Simulation summary

When Bi1 Li1 O4 Pd2 (space group P4/nmm) is calculated with strained cells' levels (r2SCAN, without spin-orbit coupling), the electron deformation potential is 0.3 eV.